First-principles data

Within DLPNO-CCSD(T)/CBS//B3LYP-D4 plus ωB97M-V/SMD solvation, the aqueous reaction between the F⁻ anion and Si(OH)<sub>2</sub>F-CH<sub>2</sub>SiH<sub>3</sub> (a cluster analogue of SiC or SiCO) that breaks the Si–C linkage (extra explicit waters: 3, etchant: 1 M, mechanism: associative) (remark: this method missed its lab check; the change with temperature is unreliable) is found to have a log10 of the Eyring rate per bond in s⁻¹ (80 °C, 1 mol/L of etchant) of -10.2.
Within LC-ωPBE-D3(BJ)/SMD//B3LYP-D4, Ge–Ge bond oxidation in GeH<sub>2</sub>(OH)-GeH<sub>3</sub> (a germanium cluster model) by H<sub>2</sub>O<sub>2</sub> in aqueous solution (3 additional explicit water molecules, 1 M etchant, stepwise oxidation) (remark: this method missed its lab check; the change with temperature is unreliable; ωB97M-V's barriers for Ge and SiGe are far above those from measured etch rates) is found to have a log10 of the Eyring rate per bond in s⁻¹ (80 °C, 1 mol/L of etchant) of -13.9.